Task: estimate the HSE06 result for HgSnS$_{2}$ (mercury tin sulfide) (space group Amm2, #38) (in the PbSnS$_{2}$ lattice).
Answer: calculated band gap 0.0 eV

Q: What does HISS+SOC give for ZnPb$_{4}$S$_{3}$Se$_{2}$ (space group I4/mmm, #139)?
A: The calculated band gap is 1.2 eV.

Q: What does BLYP give for Mg$_{4}$CdZnS$_{6}$ (magnesium cadmium zinc sulfide) (space group P2/m, #10)?
A: The calculated band gap is 1.3 eV.

Task: estimate the rev-vdW-DF2 result for TiSn$_{3}$S$_{6}$Se$_{2}$ (space group C2, #5) ((100) in-plane biaxial strain of -0.8%) (remark: doubtful: the gap is so narrow that the bands may be crossed or inverted).
Answer: calculated band gap 0.1 eV